Within ωB97M-V//r2SCAN+rVV10, the reaction SiMe2(nOct)(NMe2) → SiMe2(nOct)* + NMe2* (SiMe2(nOct)(NMe2) = (dimethylamino)dimethyl(octyl)silane) on amorphous Al2O3 with 7.2 OH per nm² (2.22 nm² cell) (remark: r2SCAN+rVV10 missed its lab check on barriers; a lower path may exist; one patch of a glass that a learned potential made; the slab has a lower form) is found to have an apparent activation energy relative to the separated reactants of 0.43 eV.
Within ωB97M-V//r2SCAN+rVV10, the reaction O-H* + InCp → O-In* + CpH (InCp = (cyclopentadienyl)indium) at a full inhibitor layer of (dimethylamino)trimethylsilane (bound by SiMe3(NMe2) + H* → SiC3H9* + C2H7N; 2.8 per nm²) on OH-terminated amorphous SiO₂ (4.1 OH nm⁻²) (1.45 nm² supercell) (remark: not checked against measurements; one patch of a glass that a learned potential made; the slab has a lower form) is found to have an apparent activation energy relative to the separated reactants of 1.12 eV, an activation barrier relative to the adsorbed state of 1.64 eV, a transition-state energy difference between the inhibited and uninhibited surfaces (inhibited − uninhibited, each at its best site) of 0.97 eV, a ΔE_rxn (separated reactants → adsorbed products) of -0.28 eV and a reaction energy between isolated reactants and isolated products of 0.03 eV.
The reaction [C4H10N]* + HfCl4 → Cl* + [C4H10N]HfCl3 at a full inhibitor layer of butylamine (bound by BuNH2 + OH* → C4H10N* + H2O; 4.2 per nm²), less one molecule per cell, on OH-terminated amorphous HfO₂ (6.7 OH nm⁻²) (1.19 nm² supercell) was studied in rev-vdW-DF2//r2SCAN+rVV10 (remark: not checked against measurements; from a constrained structure, not a true saddle; one patch of a glass that a learned potential made; the constraint may raise the top; the products lie above the transition state), where its apparent activation energy relative to the separated reactants equals -0.77 eV.
The reaction N-H* + Hf(OiPr)4 → N-Hf(OiPr)3* + iPrOH (Hf(OiPr)4 = tetraisopropoxohafnium) at a full inhibitor layer of acetic acid (bound by AcOH + NH2* → C2H3O2* + NH3; 4.3 per nm²), less one molecule per cell, on amorphous Si3N4 with 4.3 NH2 and 4.3 NH per nm² (1.16 nm² cell) was studied in r2SCAN+rVV10 (remark: not checked against measurements; its edge-sharing tetrahedra may be unusually reactive; one patch of a glass that a learned potential made; the slab has a lower form), where its apparent activation energy relative to the separated reactants equals -0.29 eV, its transition-state energy difference between the inhibited and uninhibited surfaces (inhibited − uninhibited, each at its best site) equals 0.90 eV, its ΔE_rxn (separated reactants → adsorbed products) equals -0.67 eV and its reaction energy between isolated reactants and isolated products equals -0.54 eV.